## CsHgPuSe₃ [Cmcm]
r2SCAN+rVV10 shifted to the HSE06 gap results
refractive index in the long-wavelength limit: 2.43
high-frequency dielectric constant: 5.89
index of refraction at 589 nm: 2.75
optical birefringence (λ → ∞): 0.231
double refraction for 589 nm light: 0.459
E_onset (direct absorption, α = 1/μm): 1.93 eV

## Rb₂CoAuO₄ [Amm2]
r2SCAN+U shifted to the HSE06 gap results
refractive index in the long-wavelength limit: 1.83
high-frequency dielectric constant: 3.36
index of refraction at 589 nm: 1.89
optical birefringence (λ → ∞): 0.460
double refraction for 589 nm light: 0.532
constringence: 20

## C16H16N6 [P21/c]
r2SCAN+rVV10 shifted to the HSE06 gap results
refractive index in the long-wavelength limit: 1.98
high-frequency dielectric constant: 3.92
index of refraction at 589 nm: 2.10
optical birefringence (λ → ∞): 0.217
double refraction for 589 nm light: 0.271
E_onset (direct absorption, α = 1/μm): 1.91 eV

## LiAgPb₂Br₆ [R3]
r2SCAN+rVV10 shifted to the HSE06 gap results
refractive index in the long-wavelength limit: 2.12
high-frequency dielectric constant: 4.49
index of refraction at 589 nm: 2.21
optical birefringence (λ → ∞): 0.043
double refraction for 589 nm light: 0.052
constringence: 17